{"formula": "SrGaSnH", "sg": "P3m1, No. 156", "case": "+1.5% [0001] uniaxial strain", "xc": "PBE+D3", "energy relative to the unstrained cell [meV/atom]": 0.730, "uniaxial stress, positive in tension [GPa]": 0.695}
{"formula": "KLiS", "sg": "P4/nmm, No. 129", "xc": "GW (G0W0 from PBEsol)", "calculated band gap [eV]": 4.80}